Compound & Space group & System & Functional & Remark & Result \\
\hline
one HF molecule on free-standing monolayer 1H-WSe2 with two Se vacancies, one in each face and as close as they can be & - & - & RPBE-D3(0) on r2SCAN+rVV10 geometries & r2SCAN+rVV10 missed its lab check on the few such cases measured; one such state, which may not be the lowest & energy relative to the free gas (dissociated and chemisorbed) -0.24 eV \\
w-AlN & - & vacant N site, charge 0, spin 1/2, about Cs symmetry, nucleus: Al with 3 N at 1.89 to 1.93 Å, 3.12 Å from the atom with the most spin, mean of 3 alike & HSE06 & the isotropic part lacks core polarization & isotropic ²⁷Al hyperfine coupling a 163 MHz; axial ²⁷Al hyperfine coupling b (A∥ = a + 2b) 14.0 MHz \\
reaction in water with HCl and Sn(OH)$_{3}$(OSi(OH)$_{3}$) as reactants and Si(OH)$_{4}$ and SnCl(OH)$_{3}$ as products & - & undissociated species, c = 1 mol/L, pure H2O as implicit solvent only & DLPNO-CCSD(T)/CBS//B3LYP-D4 plus ωB97M-V/SMD solvation & checked against only a few measurements & Gibbs energy of reaction at 25 °C -58.1 kJ/mol \\
gaseous MoO2(OMe) & - & name: methoxodioxomolybdenum & binary-encounter-Bethe (BEB) theory on Hartree-Fock orbitals with an ωB97M-V threshold & not checked against measurements; Hartree-Fock's electronic state may differ from DFT's & total electron-impact ionization cross section at 10 eV 0.0639 Å²; total electron-impact ionization cross section at 12 eV 0.206 Å²; total electron-impact ionization cross section at 15 eV 0.780 Å²; total electron-impact ionization cross section at 20 eV 2.65 Å²; total electron-impact ionization cross section at 30 eV 5.94 Å²; total electron-impact ionization cross section at 50 eV 9.07 Å² \\
gaseous MoO(NHSi(NH2)3)F3 & - & - & ωB97X-V & - & dipole moment 6.78 D \\
a free-standing (0001) film of 5 cation layers cut from wurtzite (P63mc) GaN & - & bare & PBEsol on r2SCAN+rVV10 geometries & not checked against measurements; unsure, as the film's gap is nearly or fully closed in r2SCAN+rVV10; it may have no barrier to the lower form; only metastable & vacuum level at the polarization's positive face minus that at its negative face -2.37 eV \\
decomposition of adsorbed CH$_{2}$C(O)O to adsorbed CH$_{2}$ and adsorbed CO$_{2}$ on the Ru(0001) surface & - & - & rev-vdW-DF2 & this method missed its lab check & activation barrier from the adsorbed reactant 1.12 eV \\
Hf$_{0.5}$Zr$_{0.5}$O$_{2}$:Zn (Pca2₁, 3.12% cation-site substitution, 1.56% of O sites vacant for charge balance) & - & zero stress, single Zr$_{16}$Hf$_{15}$ZnO$_{63}$ SQS, single domain, axis 1 ∥ long axis, axis 3 ∥ P (fluorite reference) & HSE06 & not checked against measurements & piezoelectric constant d33 -1.2 pm/V; piezoelectric constant d31 -4.2 pm/V; piezoelectric constant d32 -2.2 pm/V; piezoelectric constant d15 -3.6 pm/V; piezoelectric constant d24 6.5 pm/V; piezoelectric constant d33,f of a clamped film (along c) -3.01 pm/V \\
monoclinic As2 Se3 & C2/m, #12 & H atom occupying a Se lattice site, 4i site, CN = 3 (As), mean d = 2.64 Å & DD-RSH-CAM & this method missed its lab check & highest stable charge 1 e; lowest stable charge -1 e \\
gaseous Os(OH)2 & - & name: dihydroxoosmium & PBE0-D3(BJ)//ωB97X-D3(BJ) & not checked against measurements & anion vertical detachment energy 2.03 eV \\
the gas-phase reaction SnH2(PH3) → SnH2 + PH3 & - & - & PBE0-D3(BJ) & - & Sn-P distance to the leaving ligand in the reactant 2.672 Å; total Wiberg-Mayer bond order to the leaving ligand 0.66; relaxed force constant of the bond that breaks 65 N/m; Bader charge on the leaving ligand in the reactant 0.11 e; electronic dissociation energy to unrelaxed fragments 87 kJ/mol \\
4H-SiC(11-20) that is otherwise covered with H & - & reaction Cl* → Cl(g) (desorption of a radical) at a surface Si atom, neighbouring C site occupied by H, cell area 1.07 nm² & RPBE//r2SCAN+rVV10 & not checked against measurements & desorption energy 4.25 eV \\
amorphous ternary oxide containing indium and zinc in a mole ratio of 1 to 5 & - & Zn atom (bonded to 4 O; 3.92 Å from the defect) at an O vacancy (charge 0; the missing O was bonded to 4 Zn; nearest metals Zn at 1.4 Å, Zn at 1.7 Å, Zn at 2.1 Å, Zn at 2.5 Å and Zn at 3.6 Å) & LAK on r2SCAN geometries & such values missed their lab check; a learned potential made the glass & quadrupole coupling C_Q of ⁶⁷Zn -23.7 MHz \\
4H-SiC(000-1) that is otherwise covered with H & - & reaction PH2* → PH* + H* (decomposition of an adsorbed fragment; the group's H moves to a surface C atom that is two bonds from its site) at two neighbouring top atoms (C-PH2 and bare C), 0.98 nm² supercell & r2SCAN+rVV10 & not checked against measurements & reaction energy -0.95 eV \\
an isolated pair of neutral Ne and Br atoms & - & lowest electronic state found, relative to the separate atoms & scalar-relativistic LDA & not checked against measurements & interaction energy (0.45 Å apart) 966.7 eV; interaction energy (0.5 Å apart) 719.2 eV; interaction energy (0.6 Å apart) 420.8 eV; interaction energy (0.7 Å apart) 249.1 eV; interaction energy (0.8 Å apart) 146.9 eV; interaction energy (0.9 Å apart) 88.22 eV \\
Sr2Nb5O9 & P4/mmm & r2SCAN structure & PBEsol & - & product ρλ of resistivity and mean free path (constant mean free path, along a) 20.4 ×10⁻¹⁶ Ω m²; product ρλ of resistivity and mean free path (constant mean free path, along c) 103 ×10⁻¹⁶ Ω m²; product ρλ of resistivity and mean free path (constant mean free path, from the conductivity's mean over directions) 27.8 ×10⁻¹⁶ Ω m² \\
the reaction HCN* → CN* + H* on Ir(111) & - & - & RPBE//rev-vdW-DF2 & not checked against measurements & reaction energy (each species adsorbed separately) 0.02 eV \\
an isolated pair of neutral Be and Ta atoms & - & lowest electronic state found, relative to the separate atoms & scalar-relativistic ωB97M-V & not checked against measurements; lacks spin-orbit coupling, which matters here & interaction energy (2.2 Å apart) -0.405 eV \\
second transition state in the aqueous cleavage of the Si-F bond of SiH2(SiH3)-F (a cluster model of silicon after a halogen's etch) by water (helped by HF) & - & 3 further explicit waters, etchant at 1 mol/L, associative path; at this point: Si-F breaks and 2 H transfers & B3LYP-D4/C-PCM & - & Si-F distance (bond to the leaving group) 1.922 Å; magnitude of the imaginary frequency 434 cm-1 \\
wurtzite-type CoO(0001) surface with a bridging OH coverage of 5.7 nm⁻² (model of the native oxide of Co) & - & reaction aniline → NHPh* + H* (by N-H scission), surface cell area 1.40 nm² & r2SCAN+rVV10 & - & Bader charge of the reacting Co atom at the transition state 1.24 e; Bader charge of the reacting O atom at the transition state -1.21 e; Bader charge of the reacting N atom at the transition state -1.22 e; Bader charge of the reacting H atom at the transition state 0.65 e \\
reaction TaO$_{2}$Cl(g) + e⁻ → TaO$_{2}$⁺(g) + Cl(g) + 2e⁻ & - & - & r2SCAN-D4//ωB97X-D3(BJ) & not checked against measurements & thermochemical threshold energy at 0 K 13.32 eV \\
ferroelectric Pca2_1 Hf$_{0.5}$Zr$_{0.5}$O$_{2}$(001) film sandwiched between W(110) electrodes under short-circuit conditions & - & sharp-interface monodomain model, 6 cation planes, ordered alloy supercell, W (bcc, Im-3m) strained to the film's in-plane cell, cubic fluorite reference for P & TASK on r2SCAN+rVV10 geometries & the same calculation in HSE06 missed its lab check; the film is so thin that its interfaces distort its middle & electron barrier (interface that the polarization points away from) 1.91 eV; electron barrier (interface that the polarization points toward) 2.20 eV; hole barrier (interface that the polarization points away from) 3.47 eV; hole barrier (interface that the polarization points toward) 3.18 eV \\
amorphous In-Ga oxide (In:Ga = 1:2) & - & O atom (neighbours Ga at 1.86 Å (which has 5 O), In at 2.01 Å (5 O), In at 2.21 Å (5 O)), defect-free, quenched sample 2 & r2SCAN ΔSCF & not checked against measurements; a learned potential made the glass & core-level O 1s binding-energy shift (relative to its element's mean in the defect-free film) -0.32 eV \\
pristine Cu(111) compared to a-SiO$_{2}$ with a surface OH density of 4.1 per nm² & - & initial uptake of tetraisopropoxohafnium after the inhibitor aniline (100 Pa; a full layer wherever it stays), under 10 Pa of precursor & transition-state theory on optB88-vdW//r2SCAN+rVV10 (no better than guessing on published processes) & r2SCAN+rVV10 missed its lab check on sticking probabilities; first steps on ideal surfaces, not a film's selectivity; one patch of a glass that a learned potential made; the slab has a lower form; this approach missed its lab check on selectivity; uptake on Cu(111) is rough & log10 of the uptake rate on Cu(111) over that on SiO2 (150 °C) 0.0 \\
Σ57 (445)[1-10] symmetric tilt grain boundary in fcc Al & - & - & PBEsol & the same calculation in r2SCAN missed its lab check & grain boundary energy 0.385 J/m² \\
complex formed between ScCl$_{3}$ and SiCl$_{3}$ prior to the gas-phase abstraction yielding ScCl$_{2}$ and SiCl$_{4}$ & - & total electron spin 1/2 & ωB97M-V//ωB97X-D3(BJ) & not checked against measurements & enthalpy at 298 K relative to the separated reactants -67.4 kJ/mol \\
CHCHCHC on Al-terminated Al$_{3}$Ti(110) & - & - & optB88-vdW//rev-vdW-DF2 & the same calculation in rev-vdW-DF2 missed its lab check & formation energy (against CH4(g) and H2(g)) 4.38 eV \\
cubic Cu & Fm-3m, #225 & substrate-free layer, 1.86 nm thick, parallel to the (111) plane, 9 atomic planes, ordered array of 9 O adatoms per nm² on the upper surface & r2SCAN & magnetic here, unlike the bulk, perhaps spuriously; functionals differ widely on its moments & largest atomic magnetic moment 0.29 μB; lowest atomic magnetic moment (negative if opposed to the largest) 0.00 μB; net sum of the atomic magnetic moments (per 19-atom cell) 0.52 μB \\
orthorhombic In1 Na2 & C222$_{1}$, #20 & relaxed using the r2SCAN functional, a the shortest axis and b the longest & LAK & its Fermi surface is small, so slight doping could change this greatly & mean Fermi velocity 3.68 ×10⁵ m/s \\
subsurface interstitial Cl under the Al-terminated θ-CuAl2(001) surface & - & 1.4 Cl atoms/nm², most stable site 2.15 to 4.3 Å deep & BEEF-vdW on rescaled rev-vdW-DF2 geometries & the same calculation in rev-vdW-DF2 missed its lab check on pure metals; metastable, as a structure with a displaced host atom lies lower & absorption energy (Cl taken from gaseous HCl minus ½ H2, negative if exothermic) 2.41 eV; energy relative to Cl on the surface 3.97 eV \\
reduced-density amorphous InGaZnO$_{4}$ (ρ = 5.24 g cm⁻³) & - & O atom (neighbours Ga at 1.81 Å (which has 4 O), Ga at 1.89 Å (4 O), In at 2.19 Å (6 O); 2.63 Å from the defect) at an O vacancy (charge +1; the missing O was bonded to 2 Ga and 1 Zn; nearest metals Ga at 1.8 Å, Ga at 1.8 Å, Zn at 2.2 Å, Ga at 3.2 Å and In at 3.4 Å) & HSE06 on r2SCAN geometries & not checked against measurements; a learned potential made the glass; this form is never the stable one in HSE06 & isotropic ¹⁷O hyperfine coupling -49.6 MHz; principal ¹⁷O hyperfine value (smallest in size) -39.6 MHz; principal ¹⁷O hyperfine value (middle in size) -39.8 MHz; principal ¹⁷O hyperfine value (largest in size) -69.4 MHz \\
CF$_{2}$/chlorinated m-HfO$_{2}$(-111) with 2.3 terminal + 6.9 bridging Cl nm⁻² & - & coverage 0.76 per nm², reacted: split into CFCl (with Cl from the surface, on Hf) and F (on Hf), 1 C-F bond opened & RPBE-D3//r2SCAN+rVV10 & not checked against measurements; other products may be lower & reactive adsorption energy from the gas (negative if exothermic) -0.63 eV \\